DFT results

orthorhombic In₂O₅Pb₂ (Immm, orthorhombic) was studied in HSE06, where its calculated Eg^dir equals 1.978 eV.